DFT results

Q: What does DFT (PBEsol) give for the Rh-Co compound RhCo7 [Fm-3m] (+4.5% isotropic strain within the (001) plane)?
A: The density of states within about 0.2 eV of the Fermi energy is 1.252 states/eV per atom, the spin polarization near the Fermi level is -65.19 %, the maximum atom-resolved spin moment is 1.795 μ_B, the MAE (positive for easy axis) is -0.170 meV per atom, the magnetocrystalline anisotropy constant K (K > 0 for an easy axis) is -2.423 MJ/m³ and the local orbital moment on the most magnetic species is 0.069 μ_B.